Simulation summary

formula & space group & case & functional & density of states within about 0.2 eV of the Fermi energy [states/eV per atom] \\
\hline
TaPt2S2Se4 & P3m1, #156 & +2% uniaxial strain along [11-20], other dimensions held & MS-B86bl & 0.256 \\